Simulation summary

H_i defect in amorphous In-Ga-Zn oxide, cation ratio In:Ga:Zn = 2:1:2 (161-atom cell, configuration 7, Fermi energy at the conduction band edge, ½H₂ reference) was studied in HSE06 (relaxed in HSE06) (remark: a learned potential made the glass; the activation energy is too high, to judge by measurements), where its E_f + E_m (lowest formation energy, long-range migration barrier), q = +1 equals 0.02 eV.
Within HISS, a Si dangling bond (backed by two Si and one O) near the interface of HfO2 on Si(001) (0.6 Å into the Si from interface 2, the lower (001) face of Si against HfO2, total charge 0, reaction: Si• + HCl → Si-Cl + H) (remark: one path at one site in one model; not checked against measurements) is found to have a reaction energy for infinitely separated reactants and products of 0.34 eV.
Substitutional N on the Si site at the Si-core 90° Shockley partial in the basal plane of SiC [P6₃mc] (4H polytype, Burgers vector 1/3⟨1-100⟩, line along ⟨11-20⟩, glide plane (0001), core structure: glide set, with the double-period reconstruction, one defect per 12.3 Å of line) was studied in r2SCAN (remark: this method missed its lab check in Si), where its dislocation binding energy with the Fermi level at the middle of the band gap, positive if attractive, defect charge +1 in the bulk and 0 at the dislocation core equals 3.40 eV, its binding energy to the dislocation in charge state +1 (positive = attractive) equals 2.90 eV, its binding energy to the dislocation in charge state 0 (positive = attractive) equals 3.43 eV and its binding energy to the dislocation in charge state -1 (positive = attractive) equals 3.66 eV.
an O vacancy near the o-HfO₂(100)/a-SiO₂ interface (5.8 Å into the orthorhombic HfO2 from interface 1, total charge 0, reaction: among the atoms of the O vacancy + H2, a step that breaks Hf-H and forms Hf-H and Hf-H) was studied in HISS (remark: one path at one site in one model; a more direct path may be much lower; a doubtful saddle; no saddle lies above both ends; not checked against measurements), where its apparent reaction barrier measured from the isolated neutral site and gaseous H₂ equals -0.42 eV.
Within r2SCAN, a Zn atom (bonded to 4 O; 3.31 Å from the defect) at an O vacancy with one H 3.1 Å away (charge -1; as H on metal; the missing O was bonded to 1 In, 1 Ga and 2 Zn; the metals nearest to the vacant site are In at 1.7 Å, In at 2.1 Å, Zn at 2.2 Å, Ga at 2.7 Å and Zn at 3.2 Å) in amorphous phase of In-Ga-Zn-O with 1:1:2 cation stoichiometry (remark: not checked against measurements; a learned potential made the glass; metals trap two of the electrons, and in HSE06 such forms are almost never as stable as charge +1; includes a lasting rearrangement of the glass; without the cell's charged background, about 0.2 eV higher per unit of positive charge; with the core hole its sign may differ) is found to have a Zn 1s BE shift (initial state only) vs. mean Zn BE of the defect-free film of -0.33 eV and an initial-state Zn 1s core-level shift (CLS) from the same atom's binding energy in the pristine structure of 0.01 eV.
the cleavage of the Si–Ge bond by aqueous OH⁻ in the Si(SiH₃)₂(OH)-GeH₃ cluster model of SiGe (microsolvated by 3 extra waters, 1 mol/L etchant, associative route) was studied in ωB97M-V/C-PCM//B3LYP-D4 (remark: this method missed its lab check), where its G_rel of the reactant complex (RC) at 25 °C, with the infinitely separated reactants set to zero equals -20.2 kJ mol⁻¹, its Gibbs free energy of the first transition state (Si-O bond formation and H transfer) relative to the separated reactants at 25 °C equals 30.9 kJ mol⁻¹, its free-energy difference at 25 °C (first intermediate, an adduct, minus separated reactants) equals -8.3 kJ mol⁻¹, its Gibbs energy of the 2nd intermediate with respect to the infinitely separated reactants at 25 °C (bond ruptured, new group attached to the centre) equals -32.1 kJ mol⁻¹, its TS3 free energy referenced to the free reactants (H transfer, 25 °C) equals -12.1 kJ mol⁻¹ and its Gibbs free energy of the product complex relative to the separated reactants at 25 °C equals -82.1 kJ mol⁻¹.
Within optB88-vdW//rev-vdW-DF2, NH₂NH adsorbed on a Ru(101̄5) slab already carrying 1.2 chd per nm² (1.69 nm² cell, chd: 1,3-cyclohexadiene) (remark: the same calculation in rev-vdW-DF2 missed its lab check on clean surfaces; the clean surface was searched harder than the layer; the clean surface's cell may differ in width) is found to have a coverage-induced change in adsorption energy from the clean surface (positive if weaker) of 0.15 eV.
a substrate-free HfO₂ film 6 cation layers thick, cut parallel to the (101) plane of the tetragonal P42/nmc crystal (indexed on a 3.6 × 3.6 × 5.2 Å cell, with 2 H2O taken up on each face, doped with 2 N for O and 1 O vacancy per 45 Å² cell, dopants in the second cation layer at the face with the lower vacuum level before doping) was studied in PBEsol on r2SCAN+rVV10 geometries (remark: not checked against measurements; includes the doped film's leaving its phase; sensitive to the arrangement of H), where its ΔE_vac(doped) − ΔE_vac(undoped), both taken as the originally higher-E_vac face minus the originally lower one equals 0.16 eV.
one Sr atom on substrate-free monolayer 1H-MoTe₂ with one vacant Mo site (adsorbed state, 62-atom supercell of the sheet) was studied in HSE06+rVV10 on r2SCAN+rVV10 geometries (remark: the spin state depends on the k-mesh), where its highest occupied eigenvalue aligned to the electrostatic vacuum potential on the atom's side equals -4.06 eV and its bottom empty electronic level, measured from the vacuum level on the side where the atom sits equals -3.40 eV.
Within DD-PBE0 on HSE06 geometries, As on Si's site next to Se on Si's site in diamond cubic Si [Fd-3m] (charge 0, spin 1/2, about C3v symmetry, nucleus: Si with 4 Si at 2.36 Å, 3.68 Å from the atom with the most spin, mean of 6 alike) (remark: probably depends on the cell's size) is found to have a spin density integrated over the atom's Voronoi cell of 0.013 electrons.
Within r2SCAN with HSE06 band edges, the point defect Re_Pb in orthorhombic perovskite PbZrO₃ [Pbam] (Wyckoff site 4h, coordinated by 8 O at an average distance of 2.73 Å, under the growth conditions most favorable for the defect, Δμ_Re = 0 eV and Δμ_Pb = -0.02 eV relative to the elements) (remark: not checked against measurements) is found to have a formation energy at the VBM for charge state +4 of -5.18 eV, a formation energy at the VBM for charge state +3 of -3.52 eV, a formation energy at the VBM for charge state +2 of -1.56 eV, a formation energy at the VBM for charge state +1 of 1.34 eV, a formation energy at the VBM for charge state 0 of 3.40 eV and a formation energy at the VBM for charge state -1 of 6.37 eV.
the dissociation of adsorbed Ni(CH₂CHCH₂)₂ into adsorbed Ni(CH₂CHCH₂)(CH₂CHCH) and H on N(CH₃)₂-precovered Ni/Si-terminated NiSi(111) (2.6 N(CH₃)₂/nm²) (A = 1.16 nm²) was studied in rev-vdW-DF2 (remark: this method missed its lab check on clean surfaces' barriers; the layer rearranges into a higher form than its reference, and a lower one may exist), where its activation barrier relative to the adsorbed reactant equals 0.78 eV.
Within r2SCAN+rVV10//rev-vdW-DF2, the reaction Pt(CH3)2(CO)2* + H* → Pt(CH3)(CO)2* + CH4* on Si-terminated PtSi(011) (axes b < a < c) precovered with 2.5 H per nm² (A = 1.58 nm²) (remark: the same calculation in rev-vdW-DF2 missed its lab check on clean surfaces' barriers) is found to have a TS energy shift, covered minus clean surface, gas-referenced of 0.05 eV.
the gas-phase conversion of GeCl₄ to GeCl₃SCH₃ via protonolysis by CH₃SH with release of HCl was studied in PBE0-D3(BJ)//ωB97X-D3(BJ), where its ΔH_rxn at 298 K equals 3.4 kJ mol⁻¹.
V_W near the a-HfO₂/1L-WSe₂ interface (interface 1, 3.2 Å into the single-layer WSe₂, bonded to 6 Se) was studied in HSE06+D3(BJ) (remark: one site in one model; the carrier is trapped on other atoms nearby), where its net magnetic moment (spin only) in charge state -2 equals 2 μB, its shortest Se-Se distance across the vacancy in charge state -2 equals 3.17 Å and its largest local magnetic moment by Hirshfeld analysis, on W, charge state -2 equals 0.37 μB.
the reaction Ti(C6H6)2(g) + NH3(g) → TiN(s) + 2 C6H6(g) + 3/2 H2(g) was studied in rev-vdW-DF2 (remark: this method missed its lab check, putting depositions too far uphill), where its reaction energy without zero-point or thermal corrections equals -2.86 eV, its reaction free energy ΔG(T = 200 °C, p_i = 1 bar for each gas) equals -3.92 eV, its reaction free energy ΔG(T = 300 °C, p_i = 1 bar for each gas) equals -4.08 eV and its reaction free energy ΔG(T = 400 °C, p_i = 1 bar for each gas) equals -4.24 eV.
an O vacancy with added H near the interface of SiO2 on the polar faces of 4H-SiC (model 3) (0.8 Å deep in amorphous SiO₂ measured from interface 1, SiO₂ on the (0001) Si face of 4H-SiC) was studied in r2SCAN (remark: one site in one model; shallow levels aren't counted; its depth differs with its charge), where its most stable defect charge state at the valence-band edge of 4H-SiC equals 1 e and its q at E_F = E_CBM (4H-SiC) equals -1 e.
O on N's site next to interstitial H in BN [F-43m] (charge 0, C3v symmetry) was studied in HSE06 at r2SCAN's lattice, where its bond length r(H–B) in the defect centre equals 1.116 Å and its mean O–B distance (defect O to 3 B neighbours) equals 1.544 Å.
A V_La-Hᵢ pair in A-type La₂O₃ (charge state -2, C1 symmetry, close to Cs) was studied in HSE06 at r2SCAN's lattice, where its bond length r(H–O) in the defect centre equals 0.963 Å.
CHCHC on the Al-terminated (101̄1) surface of Ni₂Al₃ was studied in RPBE//rev-vdW-DF2 (remark: the same calculation in rev-vdW-DF2 missed its lab check), where its formation energy referenced to gas-phase CH₄ and H₂ equals 3.87 eV.
Within r2SCAN, ordered B-for-Ga substitution (1 per 8 Ga sites) in GaAs [F4̄3m] (neutral Ga₇BAs₈ supercell, space group F4̄3m, uniaxial tension along [111], all other stress components relaxed) (remark: the structure may change to another form before the highest stress) is found to have a strain energy at 10% tensile strain of 82.0 meV atom⁻¹, a strain energy at 12.5% tensile strain of 114.0 meV atom⁻¹, a strain energy at 13.8% tensile strain of 130.7 meV atom⁻¹, a strain energy at 15% tensile strain of 148.2 meV atom⁻¹, a strain energy at 17.5% tensile strain of 184.4 meV atom⁻¹ and a strain energy at 20% tensile strain of 221.2 meV atom⁻¹.
Within PBEsol on rescaled r2SCAN geometries, cleavage fracture on a (111) plane decorated with In_Cu substitutional defects in Cu [Fm3̄m] (Γ_In = 18.09 nm⁻² (1 per primitive 2D cell), cell charge q = 0, cleaved between atomic planes spaced by 2.06 Å) (remark: not checked against measurements) is found to have a change in rigid work of separation per In atom relative to the pure crystal of -0.64 eV, a rigid-block cohesive strength estimated at the separation of maximum traction in r2SCAN of 9.26 GPa and a relative change in maximum cleavage stress with respect to the pristine crystal, estimated at the separation where the r²SCAN traction peaks of -60.9 %.
a substrate-free Hf₀.₅Zr₀.₅O₂ film 6 cation layers thick, cut parallel to the (001) plane of the tetragonal P42/nmc crystal (Miller indices referred to a 3.6 × 3.6 × 5.2 Å cell, alternating Hf and Zr planes, 1 HF adsorbed per 26 Å² cell on each surface) was studied in r2SCAN+rVV10 (remark: not checked against measurements; the film left that phase as it relaxed, and what it became depends on the search; sensitive to the arrangement of H), where its average bond length in cation layer 1 from the surface with the higher vacuum level equals 2.094 Å, its average bond length in cation layer 2 from the surface with the higher vacuum level equals 2.115 Å, its average bond length in cation layer 3 from the surface with the higher vacuum level equals 2.117 Å, its average bond length in cation layer 4 from the surface with the higher vacuum level equals 2.117 Å, its average bond length in cation layer 5 from the surface with the higher vacuum level equals 2.116 Å and its average bond length in cation layer 6 from the surface with the higher vacuum level equals 2.092 Å.
Within r2SCAN+rVV10, an MFM capacitor at V = 0 (film: Pca21 ZrO₂ (001), both electrodes: TiN (111) with Ti termination) (8 cation planes thick, rock-salt TiN strained to fit the film, abrupt single-domain model, polarization counted from cubic fluorite, with 1/2 H added for each outermost cation at its top interface, polarized away from the top interface, at the interface that the polarization points toward) (remark: not checked against measurements; the film reconstructed here) is found to have an interfacial separation (outermost film cations to first electrode plane) of 2.60 Å, a buckling of the interfacial electrode plane of 0.27 Å, a Bader charge per unit area of the electrode half nearer the interface of 5.71 e/nm², an avg. Bader charge, outermost film O of -1.42 e and a maximum vertical offset Δz of the film's O from its outermost cations (positive toward the electrode) of 1.52 Å.
An O atom (neighbours Ga at 1.86 Å (which has 5 O), Ga at 1.90 Å (5 O), In at 2.09 Å (5 O)) in amorphous indium gallium oxide with an atomic In:Ga ratio of 1:2 (quenched structure 8, no defects) was studied in r2SCAN ΔSCF (remark: not checked against measurements; a learned potential made the glass), where its O 1s chemical shift in binding energy, referenced to the average of all O sites in the defect-free film equals -0.48 eV.
The band of the Si-O stretch of O bonded to Hf and Si (mixed with the Hf-O stretch of O bonded to Hf and Si; one mode per cell) at the reacting site after the step Hf-O-H* + AlMe3 → Hf-O-AlMe2* + CH4 (earlier: HfCl4 binds at O-H and loses Cl as HCl, then H2O replaces the grafted group's Cl with OH, releasing HCl (three times)) on α-cristobalite SiO₂(101) with a single-silanol density of 4.9 nm⁻² (simulation cell of 1.6 nm²) was studied in PBEsol (remark: not checked against measurements; the product may have lower forms; rough, from few k-points), where its in-plane IR intensity per cell (x + y) equals 100 km/mol.
Randomly distributed substitutional Si on Al sites in CuAl₂ [I4/mcm] (4% of Al sites, equivalent to 2.9 per 100 total lattice sites) was studied in PBEsol, where its typical Si–Si nearest-neighbor distance equals 4.80 Å, its typical d_NN(Si→Cu) equals 2.50 Å, its typical d_NN(Si→Al) equals 2.58 Å, its typical Cu–Cu nearest-neighbor distance equals 2.41 Å, its typical d_NN(Cu→Al) equals 2.54 Å and its typical Al–Al nearest-neighbor distance equals 2.70 Å.
Within r2SCAN-D4//ωB97X-D3(BJ), gaseous RuHCl3 (name: trichlorohydridoruthenium) (remark: not checked against measurements; a ground state's spin is unsure; this method's vertical and adiabatic electronic energies are in an impossible order, so at least one is poor) is found to have an ionization energy without geometry relaxation of 9.11 eV and an adiabatic IP (cation undergoes rearrangement) of 9.61 eV.
Within RPBE on rescaled r2SCAN geometries, an isolated [110] wire in vacuum, 0.97 nm in diameter, of OsSi [Pm3̄m] (24 atoms/cell, cell formula Os₁₂Si₁₂, 300 K, I ∥ wire axis) (remark: not checked against measurements) is found to have a ballistic conductance G_b of 6.96 G₀, a ballistic Landauer conductance per cross-sectional area G/A of 0.720 ×10¹⁵ S/m², a ballistic conductance per unit area relative to bulk of 1.50 and a ratio of electrical conductivity to that of the bulk for a common constant relaxation time of 0.705.
Within HSE06-D3(BJ)//r2SCAN+rVV10, the reaction CaH2* → Ca vacancy + CaH2(g) at a top Ca atom (originally bonded to 7 F) on CaF2(111) (1.52 nm² cell) (remark: not checked against measurements) is found to have a ΔE_des of the etch product of 6.11 eV.
An O atom (bonded to 4 Hf at 2.15 to 2.33 Å; 2.4 Å from the defect's centre; 4.1 Å into the monoclinic HfO2(010) from the electrode's outer plane) at H on O's site (1.8 Å into the monoclinic HfO2(010) from the electrode's outer plane) in a stack of metal-insulator-metal stack (monoclinic HfO₂(010), Mo(110) electrodes, O excess of 5.6 atoms/nm²) was studied in PBEsol ΔSCF on r2SCAN geometries (remark: atoms' shifts narrowly missed their lab check; one small model of the interface; the shift's zero is unsure by a few tenths of an eV), where its O 1s binding energy minus its mean over atoms 3 to 5.5 Å from the metal in monoclinic HfO₂(010) without the defect equals 0.26 eV, its initial-state O 1s binding-energy shift with respect to the mean peak position 3–5.5 Å from the metal in monoclinic HfO₂(010) without the defect equals 0.35 eV and its final-state part of the O 1s CLS vs. the mean line in pristine m-HfO₂(010) at 3–5.5 Å from the metal equals -0.09 eV.
H_i in a-In-Zn-O (In:Zn = 1:1) (average, 7 sites, each with 1 In + 1 Zn around it) was studied in HSE06 (remark: a learned potential made the glass; not checked against measurements; in r2SCAN it would probably ionise first at some sites; a larger cell would probably lower r2SCAN's barrier at some sites), where its ΔE‡ of the lowest-barrier H hop among metals, defect charge -1 equals 1.03 eV.